{"formula": "ordered HgSe0.75S0.25", "sg": "Pmn21", "case": "(100) facet", "xc": "r2SCAN+rVV10", "γ_surf [J m-2]": 0.26}
{"formula": "NaPrSnSe3", "sg": "Imm2", "case": "(010) facet", "xc": "r2SCAN+rVV10", "γ_surf [J m-2]": 0.45}